Task: estimate the HISS result for the BiAs3Se6 (100) surface (space group P21/m) (21.9 Å slab) (remark: doubtful: it includes the strain energy of another functional's geometry).
Answer: specific surface energy 0.15 J/m²

Q: What does r2SCAN give for the Ta4Ru (110) surface (space group I4/m) (10.2 Å slab)?
A: The specific surface energy is 3.35 J/m².

Task: estimate the non-SCC DFTB (tight binding) result for the Si5C3 (11-20) surface (space group P3m1) (4.8 Å slab).
Answer: specific surface energy 1.40 J/m²

Task: estimate the rev-vdW-DF2 result for the TiTa2NbC4 (100) surface (space group I-4m2) (4.4 Å slab) (remark: doubtful: it includes the strain energy of another functional's geometry).
Answer: specific surface energy 2.20 J/m²